DFT results

r²SCAN gives the Cu-Zr pair (Cuᵢ–Zr_Hf) in monoclinic HfO₂ (in the q = -1 charge state) (remark: such values missed their lab check, which had only other elements) an initial-state Hf 4f core-level binding energy shift relative to the pristine crystal for an atom 2.6 Å from the defect center of -0.67 eV, an initial-state Hf 4f core-level binding energy shift relative to the pristine crystal for an atom 2.8 Å from the defect center of -0.42 eV, an initial-state Hf 4f core-level binding energy shift relative to the pristine crystal for an atom 3.1 Å from the defect center of -0.10 eV, an initial-state Hf 4f core-level binding energy shift relative to the pristine crystal for an atom 3.9 Å from the defect center of -0.09 eV, an initial-state Hf 4f core-level binding energy shift relative to the pristine crystal for an atom 4.0 Å from the defect center of -0.48 eV and an initial-state Hf 4f core-level binding energy shift relative to the pristine crystal for an atom 5.0 Å from the defect center of -0.44 eV. r²SCAN gives the Sr-F pair (Sr_Hf–F_O) in HfZrO₄ (Pc) (polar orthorhombic, layer-by-layer Hf/Zr ordering on (001), defect charge -1, O site (nearest neighbors: 2 Hf at 2.04–2.13 Å, 1 Zr at 2.17 Å)) (remark: such values missed their lab check, which had only other elements) an initial-state Hf 4f core-level binding energy shift relative to the pristine crystal for an atom 2.9 Å from the defect center of 0.08 eV, an initial-state Zr 3d core-level binding energy shift relative to the pristine crystal for an atom 2.9 Å from the defect center of -0.03 eV, an initial-state Zr 3d core-level binding energy shift relative to the pristine crystal for an atom 3.4 Å from the defect center of -0.34 eV and an initial-state Hf 4f core-level binding energy shift relative to the pristine crystal for an atom 3.6 Å from the defect center of -0.33 eV.